Simulation summary

PET-OMat-S (machine-learned potential) run on Li2Na2SSe (space group P4mm) finished: G_VRH = 22.67 GPa, E_VRH = 55.08 GPa, C11 = 71.10 GPa, C12 = 6.06 GPa, C13 = 19.01 GPa, C33 = 59.46 GPa
optB88-vdW run on monoclinic Cu2GeS3 finished: atomic volume = 19.2 A^3/atom